With r²SCAN+rVV10 with HSE06 band edges, we obtain for Fd-3m ZnFe2O4(100) on I4/mmm SnF4(001) a valence offset (film less substrate) of 2.79 eV and a conduction offset (film less substrate) of 0.13 eV.